Calculated properties

Within r2SCAN+rVV10, the reaction Ti(NMe2)4 → Ti(NMe2)3* + NMe2* (dissociative adsorption) on ruthenium (0001) surface with a quarter monolayer of oxygen adsorbed at hcp sites in a (2×2) pattern (A = 1.01 nm² per surface cell) (remark: not checked against measurements; other bonds change too) is found to have a reaction energy (from the separated reactants to the product) of -2.63 eV.

Within rev-vdW-DF2, the reaction CCHCHCHCHCC* + O* → CCHCHCCHCC* + OH* on the Mo(110) surface (remark: not checked against measurements) is found to have a reaction energy (each species adsorbed separately) of 0.83 eV.